| Compound | Functional | Remark | Standard deviation of the (+2/0) charge transition level across sites at the top of the valence band [eV] | Site-to-site standard deviation of the +2/0 thermodynamic transition level measured from the valence band maximum (sites at the valence band edge) [eV] |
|---|---|---|---|---|
| self-trapped holes (a peroxide at charge +2) in amorphous In-Ga-Zn oxide (In:Ga:Zn = 1:4:1) | HISS | a learned potential made the glass; not checked against measurements, and a related check on crystals missed | 0.23 | 0.27 |
| self-trapped holes (a peroxide at charge +2) in amorphous InGaZnO4 of low density (5.53 g/cm³) | DFT-r2SCAN | a learned potential made the glass; not checked against measurements, and a related check on crystals missed | 0.24 | 0.24 |